HSE12s gives V (Pm-3n) a computed bandgap of 0.00 eV. Experimentally, V (phase not stated) has a band gap of 0 eV (metallic, no gap).

r2SCAN+rVV10 predicts that trigonal PtSn2VS8 (P-3m1) (NM calculation) has a lattice parameter a of 3.539 Å, a unit-cell edge length c of 22.92 Å, a density ρ of 4.941 g/cc and a mean nearest-neighbour distance of 2.473 Å.

BEEF-vdW predicts that MgSc2Ni (P4/mmm) has a formation energy per atom of -0.29 eV/atom.

GGA-PBEsol gives monoclinic Bi2TiZr3La4Sb2 (C2) a formation energy per atom of -0.70 eV/atom.